First-principles data

## rhombohedral YSc(BO3)2 [R-3, no. 148]
r2SCAN results
E_form: -3.31 eV per atom